Calculated properties

Formula  Symmetry  Functional  Remark  Mixing enthalpy with respect to I-4 BeZn4Te5 and I-4 BeHg4Te5 [meV per atom]
BeZn2Hg2Te5  P1, triclinic  OFR2  doubtful: it includes the strain energy of another functional's geometry  3.604